Computed values

[DFT-r2SCAN] monoclinic La-Rh-Pd compound La2RhPd (C2/m): mean Bader basin volume (La) = 22.8 Å³, mean Bader basin volume (Rh) = 26.0 Å³, mean Bader basin volume (Pd) = 27.1 Å³
[r2SCAN+rVV10] monoclinic SbTeSe4 (P2/m): elastic constant (C11) = 78.1 GPa, elastic constant (C12) = 29.6 GPa, elastic constant (C13) = 19.9 GPa, elastic constant (C22) = 82.9 GPa, elastic constant (C23) = 16.3 GPa, elastic constant (C33) = 37.1 GPa
[DFT-r2SCAN] hexagonal Sc-Co-Ir-Sn compound Sc3CoIr2Sn3 (P-62m): elastic constant (C11) = 251 GPa, elastic constant (C12) = 105 GPa, elastic constant (C13) = 93.8 GPa, elastic constant (C33) = 174 GPa, elastic constant (C44) = 86.9 GPa
[r2SCAN+U] monoclinic copper indium iridium oxide Cu2InIrO6 (C2/c): sizes of spin moments (with spin-orbit coupling, Cu) = 0.46 μB
[DFT-HSE06] perovskite rubidium cobalt fluoride: calculated band gap = 5.11 eV
[DFT-r2SCAN] orthorhombic Mg-Zr-Rh compound MgZr6Rh5 (Immm): interband ε2 (0.5 eV) = 123, interband ε2 (0.75 eV) = 66, interband ε2 (1 eV) = 42, interband ε2 (1.25 eV) = 31, interband ε2 (1.5 eV) = 22, interband ε2 (2 eV) = 16
[DFT-r2SCAN] tetragonal cobalt iron aluminum oxide CoFeAlO4 (P4122): Curie Weiss temperature = -335 K
[DFT-r2SCAN] VCo15Ni4 (P4/mmm): nearest neighbours (Co–Co) = 2.46 Å, nearest neighbours (Co–Ni) = 2.47 Å, nearest neighbours (V–Co) = 2.48 Å
[DFT-r2SCAN] tetragonal titanium tin antimonide Ti4SnSb2 (I-42d): calculated band gap = 0.00 eV
[r2SCAN+rVV10] KTl2SbI6 (R3): field gradient Vzz (K) = 0.76 ×10²¹ V/m², field gradient's asymmetry (K) = 0.00, quadrupole coupling size (K) = 1.11 MHz, highest NQR line (K) = 0.553 MHz, field gradient Vzz (Sb) = -0.34 ×10²¹ V/m², field gradient's asymmetry (Sb) = 0.00
[r2SCAN+rVV10] triclinic C22H32NiO4P2S4 (P-1): elastic constant (C11) = 25.8 GPa, elastic constant (C12) = 8.6 GPa, elastic constant (C13) = 8.3 GPa, elastic constant (C22) = 16.3 GPa, elastic constant (C23) = 9.4 GPa, elastic constant (C33) = 13.6 GPa
[DFT-r2SCAN] monoclinic sodium barium ruthenium fluoride Na2BaRuF8 (P2/m): electron density of states mass = 30 m_e, effective density of conduction states at 300 K = 4.2e+21 per cm³, distance to the next conduction band of its spin = 0.04 eV, hole mass = 16 m_e, hole density of states mass = 16 m_e, effective density of valence states at 300 K = 1.6e+21 per cm³